Within r2SCAN meta-GGA, an O atom (neighbours Ga at 1.90 Å (which has 4 O), In at 2.20 Å (7 O), In at 2.21 Å (6 O), In at 2.57 Å (6 O); 3.27 Å from the defect) at an O vacancy (charge 0; the missing O was bonded to 2 Ga and 1 Zn; nearest metals Ga at 1.4 Å, Zn at 1.4 Å, Ga at 2.1 Å, Zn at 3.5 Å and Zn at 3.6 Å) in InGaZnO₄ quenched into the amorphous state at 3 K ps⁻¹ (remark: not checked against measurements; a learned potential made the glass; with the core hole its sign may differ) is found to have a ΔEB(O 1s, initial state) with respect to the pristine-film O average of -0.36 eV and an O 1s binding energy shift in the initial-state approximation, relative to the same atom without the defect of -0.64 eV.